First-principles data

DFT (PBEsol) run on Hf3Se4 (P-1) finished: DOS within ~0.4 eV of E_F = 0.491 states/eV per atom
HSE06 hybrid DFT run on CoPSe (cobalt phosphoselenide) (Pbca) finished: heat of formation = -0.50 eV atom⁻¹
r2SCAN meta-GGA run on CuO (P42/mmc), Br substituting for O, 1 in 16 finished: substitution energy E_sub = 2.78 eV
BEEF-vdW run on Cu15IrAl16O32 (R-3m) (remark: doubtful: the moment doesn't fit the electron count, so bands are partly filled on this k-mesh) finished: largest on-site spin moment = 0.771 μ_B
r2SCAN meta-GGA run on Cs2MoOCl5 (I4mm) finished: average electron effective mass = 2.22 m_0
DFT (PBEsol) run on HfMo2O8 (hafnium molybdate) (Pmn21) finished: average electron effective mass = 0.90 m_0
r2SCAN meta-GGA run on YHf4Ru5 (110) (P4/mmm), film thickness 6.9 Å finished: DOS within ~0.2 eV of E_F = 0.832 states/eV per atom
r2SCAN meta-GGA run on VPdNi4 (F-43m), gold-for-palladium substitution (Au_Pd), on 1 of 4 sublattice sites finished: substitution energy E_sub = 0.26 eV
r2SCAN meta-GGA run on NbRhAl2 (P4/mmm), (110) surface, 4.1 Å film finished: surface energy σ = 1.88 J/m²
MS-PBEl run on NaPt3O4 (Pm-3n), C substituting for O, 1 in 16 finished: DOS within ~0.4 eV of E_F = 0.172 states/eV per atom
PET-OMat-S (machine-learned potential) run on K2CuAgHf2S6 (Amm2) finished: K_0 = 38 GPa
BEEF-vdW run on MnCoPtNi6 (Cm) finished: theoretical band gap E_g = 0.00 eV
DFT (PBEsol) run on MnS2 (manganese disulphide), neutral vacant manganese site (Va_Mn) in a sheet, 36 atoms per supercell finished: work function Φ = 5.87 eV
r2SCAN meta-GGA run on HfMnIr2 (Pmmm), neutral vacant iridium site (Va_Ir) (site 1 of 2), 32 atoms per supercell finished: DOS within ~0.4 eV of E_F = 0.332 states/eV per atom, spin polarisation of the electronic states near the Fermi level = -5.37 %, total spin moment per cell = 0.744 μ_B, largest on-site spin moment = 3.975 μ_B
HSE06 hybrid DFT run on TaIr5 (010) (Cmmm), film thickness 11.6 Å finished: DOS within ~0.2 eV of E_F = 0.683 states/eV per atom
DFT-LDA run on ZrMo3S5Te3 (P3m1), arsenic-for-sulfur substitution (As_S) (site 4 of 5), on 1 of 20 sublattice sites finished: DOS within ~0.4 eV of E_F = 0.287 states/eV per atom, largest on-site spin moment = 0.000 μ_B
MACE-MPA-0 (machine-learned potential) run on BaGeOsO6 (P312), (11-20) surface, 7.7 Å film finished: surface energy σ = 0.48 J/m²
r2SCAN meta-GGA run on MgZrSn, (001) film, about 8 Å thick (on the ordered crystal's own axes), with Pb for the outermost Sn finished: DOS within ~0.2 eV of E_F = 0.599 states/eV per atom
vdW-DF2 run on β-As2Te3 (R-3m), Ca substituting for Te (6-fold site), 1 in 21 (remark: doubtful: it includes the strain energy of another functional's geometry) finished: substitution energy E_sub = -2.35 eV
HSE06 hybrid DFT run on Cs3PS3 (R3m), neutral phosphorus antisite on the sulfur site (P_S), 28 atoms per supercell finished: mean outward displacement of first-shell atoms from the defect site = -0.175 Å, largest host-atom relaxation distance = 0.275 Å
LAK run on ScCu2InO4 (R-3m), neutral Cu-on-Sc antisite, 32-atom cell (remark: doubtful) finished: total spin moment per cell = 2 μ_B
r²SCAN+rVV10 run on Cr2Cu2SbS6 (C2/m) finished: magnetic moment per atom = 0.45 Bohr magnetons per atom
r2SCAN meta-GGA run on CrAl4, (101)-cut slab, ~12 Å thick ({215} of the parent tetragonal lattice), outermost Al replaced by Ga finished: magnetic moment per atom = 0.59 Bohr magnetons per atom
MACE-MPA-0 (machine-learned potential) run on Cd3HgS3Se (010) (Cm), film thickness 8.4 Å finished: surface energy σ = 0.21 J/m²